{"formula": "MgIn2F4", "sg": "P42/mbc", "xc": "hybrid DFT (HSE06)", "calculated minimum direct band gap [eV]": 2.22, "calculated band gap in the presence of spin-orbit coupling [eV]": 2.15}
{"formula": "LiCuS", "sg": "P63/mmc, hexagonal", "xc": "hybrid DFT (HSE06)", "calculated minimum direct band gap [eV]": 2.07}